Computed values

monoclinic Cd₅ZnSe₃S₃ (#6) was studied in Stillinger-Weber (force field), where its mean atomic volume equals 25.4 Å³ per atom.

Within PET-MAD-S 1.6 (machine-learned potential), La2Pd6In (P-3m1) is found to have a mean atomic volume of 20.1 Å³ per atom.

orthorhombic RuCo₃Eu₂Si₄ (#21) was studied in r²SCAN, where its mean atomic volume equals 15.8 Å³ per atom.

orthorhombic HgCdSSe (#31) was studied in GGA-PBEsol, where its mean atomic volume equals 26.7 Å³ per atom.

Within MACE-MPA-0 (machine-learned potential), Ir3Co (R-3m) is found to have a mean atomic volume of 13.8 Å³ per atom.

Y6Zn5Al (Cmmm) was studied in r²SCAN, where its mean atomic volume equals 22.8 Å³ per atom.

Co2NiGa3 (P4/mmm) was studied in r²SCAN, where its mean atomic volume equals 11.7 Å³ per atom.

orthorhombic GaAl₂In₂As₄Sb (#44) was studied in HSE, where its mean atomic volume equals 26.2 Å³ per atom.